DFT results

[r2SCAN] low-density non-crystalline InGaZnO₄ (mass density 5.53 g/cm³), O atom (bonded to 2 In and 2 Zn; 3.62 Å from the defect) at interstitial H (charge -1; as a hydroxyl; nearest metals Zn at 2.4 Å, Zn at 2.6 Å, In at 2.8 Å, Zn at 3.2 Å and In at 3.3 Å) (remark: such values missed their lab check; a learned potential made the glass; metals trap two of the electrons, and in HSE06 such forms are almost never as stable as charge +1): ¹⁷O C_Q = 0.99 MHz, electric-field-gradient (EFG) asymmetry η = 0.73